Computed values

monoclinic Sr2Pd6GeBi in C2/m | r²SCAN | resistivity times mean free path along worst axis 43.0 ×10⁻¹⁶ Ω m²
Ag4Zn2Ga in Cmmm | r²SCAN | resistivity times mean free path along worst axis 16.7 ×10⁻¹⁶ Ω m²